Calculated properties

## corundum-type Mg4Ta2O9, -1.2% isotropic strain within the (11-20) plane
r2SCAN+rVV10 results
computed band gap: 4.7 eV

## cubic ZrCoAs (F-43m, cubic)
r2SCAN results
formation enthalpy: -0.9 eV per atom

## LiH (Fm-3m), -1.5% uniaxial strain along [110]
PBE results
strain energy per atom: 0.724 meV per atom
axial stress under uniaxial loading (tensile positive): -1.498 GPa

## monoclinic ordered Ge0.75Si0.25 (C2/m, monoclinic), ε_[001] = +3%, uniaxial
PBE results
strain energy per atom: 7.607 meV per atom
axial stress under uniaxial loading (tensile positive): 3.490 GPa

## Pb2HfZrO6 (R3m), +2.4% biaxial strain in the (11-20) plane
vdW-DF-cx results
remark: doubtful
harmonic average of the effective mass of holes over crystal directions: 1.786 m₀

## monoclinic B6N5P (Cm, monoclinic)
GFN1-xTB (tight binding) results
remark: without LO-TO splitting
highest phonon wavenumber at q = 0 (without LO–TO splitting): 1311 cm⁻¹

## monoclinic SnGeSb4Te8 (P2/m, monoclinic), +1.5% [100] uniaxial strain, lateral dimensions fixed
rev-vdW-DF2 results
mean NN distance: 3.040 Å
shortest Sb–neighbor distance in the first coordination shell: 3.020 Å
longest center-to-vertex distance in the Sb coordination polyhedron: 3.269 Å

## rhombohedral Co3AsO4F3 (R3, rhombohedral)
PBE+U results
volume: 16 Å³ per atom

## orthorhombic Ti3MoN2 (Imm2, orthorhombic), ε_[010] = -0.75%, uniaxial
LDA results
N(E) within ~0.2 eV of E_F: 0.661 states/eV per atom
strain energy per atom: 0.667 meV per atom
axial stress under uniaxial loading (tensile positive): -2.549 GPa

## trigonal HgTiNSb (P3m1, trigonal), 2 GPa
PBE results
ΔV/V: -6.011 %

## tetragonal ordered BeS0.8Se0.2 (I-4m2, tetragonal)
PET-OMAD-S (machine-learned potential) results
volume: 15 Å³ per atom

## HfSiO4 (I41md)
TPSS results
remark: doubtful: it includes the strain energy of another functional's geometry
formation enthalpy: -3.0 eV per atom
experimental value: HfSiO4 (hafnon (zircon structure), I41/amd): formation enthalpy = -2050.6 kJ/mol (298 K, drop solution calorimetry)

## trigonal Zn3S2Se (P3m1, trigonal), 3 GPa
rSCAN results
electron band mass: 0.18 m₀

## trigonal Li2ZrF6 (P-31m, trigonal)
GW (G0W0 from PBEsol) results
computed minimum direct band gap: 11.17 eV

## cubic ordered Ge0.125Sn0.875 (P-43m, cubic)
r2SCAN results
density: 5.570 g/cm3
mean NN distance: 2.751 Å
lattice parameter along the a axis: 6.458 Å
average Sn-site bond length (4 nearest neighbors): 2.811 Å

## half-Heusler MgNiBi
r2SCAN results
N(E) within ~0.2 eV of E_F: 0.473 states/eV per atom
average electron speed at the Fermi level: 6.948 10⁵ m/s